{"compound": "bare W(110)", "system": "MoCl5 adsorbed on a full inhibitor layer of CF3C2H4SH (bound by CF3C2H4SH → C3H4SF3* + ½ H2; 6.1 per nm²), less one molecule per cell,, 1.48 nm² cell", "method": "rev-vdW-DF2//r2SCAN+rVV10", "remark": "not checked against measurements; it binds more strongly between the inhibitors; the reference layer relaxed to a lower form", "adsorption energy for molecular (undissociated) adsorption, negative if favorable [eV]": -0.42}
{"compound": "bare TiN(100)", "system": "(ethylcyclopentadienyl)(pyrrolyl)ruthenium adsorbed on a full inhibitor layer of bis(dimethylamino)dimethylsilane (bound by SiMe2(NMe2)2 → SiC4H12N* + C2H6N*; 1.1 per nm²), less one molecule per cell,, 1.78 nm² cell", "method": "optB88-vdW//r2SCAN+rVV10", "remark": "not checked against measurements", "adsorption energy for molecular (undissociated) adsorption, negative if favorable [eV]": -2.69}
{"compound": "amorphous SiO2 with 4.1 OH per nm²", "system": "dicarbonyl(methylcyclopentadienyl)(nitrosyl)molybdenum adsorbed on a full inhibitor layer of acetic acid (bound by AcOH + OH* → C2H3O2* + H2O; 3.4 per nm²), 1.45 nm² cell", "method": "r2SCAN+rVV10", "remark": "not checked against measurements; one patch of a glass that a learned potential made; the slab has a lower form", "adsorption energy for molecular (undissociated) adsorption, negative if favorable [eV]": -0.73}
{"compound": "pristine Cu(110)", "system": "tricarbonyl(trimethylenemethane)ruthenium adsorbed on a full inhibitor layer of (dimethylamino)trimethylsilane (bound by SiMe3(NMe2) → SiC5H14N* + ½ H2; 1.9 per nm²), A = 1.08 nm² per cell", "method": "r2SCAN+rVV10", "remark": "not checked against measurements", "adsorption energy for molecular (undissociated) adsorption, negative if favorable [eV]": -0.64}
{"compound": "non-crystalline HfO2 with an areal fluorine density of 6.7 atoms nm⁻²", "system": "MoCl5 adsorbed on a full inhibitor layer of (dimethylamino)trimethylsilane (bound by SiMe3(NMe2) + F* → C2H6N* + SiC3H9F; 2.5 per nm²), A = 1.19 nm² per cell", "method": "HSE06-D3(BJ)//r2SCAN+rVV10", "remark": "not checked against measurements; one patch of a glass that a learned potential made; the slab has a lower form", "adsorption energy for molecular (undissociated) adsorption, negative if favorable [eV]": -1.22}
{"compound": "pristine Ru(0001)", "system": "TaCl5 adsorbed on a full inhibitor layer of butanethiol (bound by BuSH → C4H9S* + ½ H2; 5.7 per nm²), A = 1.57 nm² per cell", "method": "r2SCAN+rVV10", "remark": "not checked against measurements", "adsorption energy for molecular (undissociated) adsorption, negative if favorable [eV]": -0.66}